fluorinated m-HfO2(001) with 7.6 bridging F/nm², surface Hf atom (bonded to 4 O and 2 F, and to N of the adsorbate; 0.9 Å below the adsorbate-free surface's top heavy atom; one of 2 alike) beside intact adsorbed HfCp(NMe2)3, coverage 0.95 per nm²
functional: PBEsol ΔSCF on r2SCAN+rVV10 geometries
remark: its lab check passed, but had no case like this; one of several forms of this termination; the surface is metastable, as it has a lower form; its calibration, in a metal, may not carry over; less sure for a transition metal in a compound
binding energy Eb of the hafnium 4f7/2 level with respect to the vacuum level of the surface without adsorbates (calibrated to one measured line): 22.11 eV